Simulation summary

Within r²SCAN+U, Mn₂OF₃ in Cmcm is found to have a V_zz(O) of -9.68 ×10²¹ V/m², a η_Q(O) of 0.12, a magnitude of C_Q(O) of 5.99 MHz and a highest nuclear quadrupole resonance frequency of oxygen of 1.79 MHz.
CaMg₄Cu in Pmma was studied in r2SCAN, where its V_zz(Ca) equals 1.39 ×10²¹ V/m², its η_Q(Ca) equals 0.34, its magnitude of C_Q(Ca) equals 1.38 MHz, its highest nuclear quadrupole resonance frequency of calcium equals 0.291 MHz, its V_zz(Cu) equals -0.98 ×10²¹ V/m² and its η_Q(Cu) equals 0.72.
BaLaON in Pmc2₁ was studied in r2SCAN, where its V_zz(N) equals -1.08 ×10²¹ V/m², its η_Q(N) equals 0.15, its magnitude of C_Q(N) equals 0.535 MHz and its highest nuclear quadrupole resonance frequency of nitrogen equals 0.421 MHz.
Within r²SCAN+U+rVV10, (NH4)2CrF5·6H2O in P-3c1 is found to have a V_zz(N) of 0.114 ×10²¹ V/m², a η_Q(N) of 0.00, a magnitude of C_Q(N) of 0.056 MHz, a highest nuclear quadrupole resonance frequency of nitrogen of 0.042 MHz, a V_zz(Cr) of 0.58 ×10²¹ V/m² and a η_Q(Cr) of 0.00.
Ni₁₂Ge₃Sb in P4/mmm was studied in r2SCAN, where its V_zz(Sb) equals 3.51 ×10²¹ V/m², its η_Q(Sb) equals 0.00, its magnitude of C_Q(Sb) equals 46.1 MHz and its highest nuclear quadrupole resonance frequency of antimony equals 13.8 MHz.
La₄Ir₂Pd in C2/m was studied in r2SCAN, where its V_zz(Pd) equals -12.9 ×10²¹ V/m², its η_Q(Pd) equals 0.44, its magnitude of C_Q(Pd) equals 206 MHz and its highest nuclear quadrupole resonance frequency of palladium equals 59.7 MHz.
BaAlSi₄O₃N₅ in Cmc2₁ was studied in r2SCAN, where its V_zz(Ba) equals 18.4 ×10²¹ V/m², its η_Q(Ba) equals 0.14, its magnitude of C_Q(Ba) equals 105 MHz, its highest nuclear quadrupole resonance frequency of barium equals 52.7 MHz, its V_zz(Al) equals -3.09 ×10²¹ V/m² and its η_Q(Al) equals 0.64.
Within r2SCAN, Ba₂MgPt₃Sn₄ in P-4m2 is found to have a V_zz(Ba) of 5.04 ×10²¹ V/m², a η_Q(Ba) of 0.52, a magnitude of C_Q(Ba) of 28.8 MHz, a highest nuclear quadrupole resonance frequency of barium of 15.0 MHz, a V_zz(Mg) of -0.54 ×10²¹ V/m² and a η_Q(Mg) of 0.00.
ScRh₂Sn in P4/mmm was studied in r2SCAN, where its V_zz(Sc) equals -1.04 ×10²¹ V/m², its η_Q(Sc) equals 0.00, its magnitude of C_Q(Sc) equals 5.56 MHz, its highest nuclear quadrupole resonance frequency of scandium equals 1.19 MHz, its V_zz(Rh) equals -2.05 ×10²¹ V/m² and its η_Q(Rh) equals 0.17.
RbV(SO4)2 in P-3 was studied in r²SCAN+U, where its V_zz(Rb) equals 4.24 ×10²¹ V/m², its η_Q(Rb) equals 0.00, its magnitude of C_Q(Rb) equals 13.7 MHz, its highest nuclear quadrupole resonance frequency of rubidium equals 6.84 MHz, its V_zz(V) equals 7.44 ×10²¹ V/m² and its η_Q(V) equals 0.00.
Within r2SCAN, Ca₂PdSnO₆ in P2₁/c is found to have a V_zz(Ca) of -2.63 ×10²¹ V/m², a η_Q(Ca) of 0.26, a magnitude of C_Q(Ca) of 2.59 MHz, a highest nuclear quadrupole resonance frequency of calcium of 0.552 MHz, a V_zz(Sn) of -2.13 ×10²¹ V/m² and a η_Q(Sn) of 0.31.
Within r2SCAN, Y2TiFeSi2 in P-4m2 is found to have a V_zz(Y) of -0.52 ×10²¹ V/m², a η_Q(Y) of 0.52, a V_zz(Ti) of -0.14 ×10²¹ V/m², a η_Q(Ti) of 0.51, a magnitude of C_Q(Ti) of 0.859 MHz and a highest nuclear quadrupole resonance frequency of titanium of 0.179 MHz.
PbEu(OH)₂Br₂ in Cm was studied in r2SCAN, where its V_zz(Pb) equals -17.3 ×10²¹ V/m², its η_Q(Pb) equals 0.90, its V_zz(Eu) equals 11.8 ×10²¹ V/m², its η_Q(Eu) equals 0.62, its magnitude of C_Q(Eu) equals 259 MHz and its highest nuclear quadrupole resonance frequency of europium equals 72.9 MHz.
Within r²SCAN+rVV10, RbCaCdBr5 in C2/c is found to have a V_zz(Rb) of 3.75 ×10²¹ V/m², a η_Q(Rb) of 0.18, a magnitude of C_Q(Rb) of 12.1 MHz, a highest nuclear quadrupole resonance frequency of rubidium of 6.08 MHz, a V_zz(Ca) of -2.34 ×10²¹ V/m² and a η_Q(Ca) of 0.17.
Ba₃P₃O₁₀Br in P2₁2₁2₁ was studied in r2SCAN, where its V_zz(Br) equals -4.35 ×10²¹ V/m², its η_Q(Br) equals 0.41, its magnitude of C_Q(Br) equals 32.5 MHz and its highest nuclear quadrupole resonance frequency of bromine equals 16.7 MHz.
Y₃RhPt₈ in R3m was studied in r2SCAN, where its V_zz(Rh) equals 4.91 ×10²¹ V/m² and its η_Q(Rh) equals 0.00.
Within r2SCAN, TaB₂ in I4₁/amd is found to have a V_zz(Ta) of -5.45 ×10²¹ V/m², a η_Q(Ta) of 0.00, a magnitude of C_Q(Ta) of 418 MHz, a highest nuclear quadrupole resonance frequency of tantalum of 89.5 MHz, a V_zz(B) of 0.24 ×10²¹ V/m² and a η_Q(B) of 0.68.
Within r²SCAN+rVV10, Ba₆Au₂TlI₃ in C2/m is found to have a V_zz(Tl) of -48.6 ×10²¹ V/m² and a η_Q(Tl) of 0.28.
La₂AuGaSe₅ in Cmc2₁ was studied in r²SCAN+rVV10, where its V_zz(Ga) equals -4.07 ×10²¹ V/m², its η_Q(Ga) equals 0.85, its magnitude of C_Q(Ga) equals 16.8 MHz and its highest nuclear quadrupole resonance frequency of gallium equals 9.37 MHz.
Within r2SCAN, ThPa₂O₆ in P-3m1 is found to have a V_zz(Th) of 5.16 ×10²¹ V/m², a η_Q(Th) of 0.00, a magnitude of C_Q(Th) of 388 MHz and a highest nuclear quadrupole resonance frequency of thorium of 116 MHz.
Within r²SCAN+rVV10, BaZn₂Sb₂ in Pnma is found to have a V_zz(Ba) of -2.91 ×10²¹ V/m², a η_Q(Ba) of 0.91, a magnitude of C_Q(Ba) of 16.6 MHz and a highest nuclear quadrupole resonance frequency of barium of 9.38 MHz.
Within r2SCAN, La3RuAl3Sn2 in P-62m is found to have a V_zz(La) of -4.86 ×10²¹ V/m², a η_Q(La) of 0.78, a magnitude of C_Q(La) of 24.2 MHz, a highest nuclear quadrupole resonance frequency of lanthanum of 4.85 MHz, a V_zz(Ru) of -3.46 ×10²¹ V/m² and a η_Q(Ru) of 0.00.
NiVO₄ in C2/m was studied in r²SCAN+U, where its V_zz(Ni) equals -2.90 ×10²¹ V/m², its η_Q(Ni) equals 0.19, its magnitude of C_Q(Ni) equals 11.4 MHz, its highest nuclear quadrupole resonance frequency of nickel equals 5.71 MHz, its V_zz(V) equals -3.11 ×10²¹ V/m² and its η_Q(V) equals 0.33.
Within r2SCAN, ScAgGaSn in Pmmm is found to have a V_zz(Sc) of -0.18 ×10²¹ V/m², a η_Q(Sc) of 0.56, a magnitude of C_Q(Sc) of 0.983 MHz, a highest nuclear quadrupole resonance frequency of scandium of 0.204 MHz, a V_zz(Ag) of 1.92 ×10²¹ V/m² and a η_Q(Ag) of 0.36.